formula, space group, system, experimental value, method, calculated Eg [eV]
Na2GeS3, "Cmc2_1, No. 36", -, -, HSE, 3.57
Ag3Sn2Ge3P6, "I-43m, No. 217", -, -, HSE, 0.47
AgGaTe2, "Pna2_1, No. 33", -, "AgGaTe2 (chalcopyrite, I-42d): band gap 1.32 eV (298 K, direct)", HSE, 1.29
SrYMgFeO6, "Pc, No. 7", -, -, r²SCAN+U, 1.36
VTeCl3OF4, "Cm, No. 8", -, -, HSE, 4.03
Li5MgZnAs3, "P6_3mc, No. 186", -, -, DD-RSH-CAM with spin-orbit coupling, 2.02
Te5S, "C2, No. 5", -, -, HSE, 0.90
Li2ScAlS4, "C2, No. 5", -, -, DD-r²SCANH, 3.31
WMo2Se2S4, "P3m1, No. 156", -, -, HSE06+D3, 1.06
LiI, "P4/nmm, No. 129", -, LiI (Fm-3m): band gap 6.0 eV, G0W0 with spin-orbit coupling, 6.35
Nb4VO5, "R-3m, No. 166", -, -, r²SCAN+U, 0.00
Li5Sc4NbRh4CdSn5, "I-4, No. 82", -, -, r²SCANh, 0.88
Li5Ag2CuMg4Ge4Te16, "P1, No. 1", -, -, r²SCAN, 1.05
ordered Ba0.2Ca0.8Se, "R-3m, No. 166", -, -, HSE, 2.65
SrZnSbH, R-3m, -, -, r²SCAN, 0.59
HfSnO3, "R-3c, No. 167", NM calculation, -, HSE, 2.92
CsAlSe2, "C2/c, No. 15", -, -, DD-r²SCANH with spin-orbit coupling, 4.90
K3Bi2V3O12, "C2/c, No. 15", -, -, G0W0 with spin-orbit coupling, 4.65
AgIr2S4, "C2/m, No. 12", -, -, HSE, 1.51
SbAsSe3, R3m, -, -, evGW0, 0.67
(As2)(S6)2(As4O6)2, "R-3m, No. 166", -, -, evGW0, 4.29
Li2Cu8B19C22N19I10, "P1, No. 1", -, -, r²SCAN+rVV10, 0.44
BaYAlTiO6, Cm, -, -, HSEsol, 3.72
GaVO4, "P2/c, No. 13", -, -, HSEsol, 5.32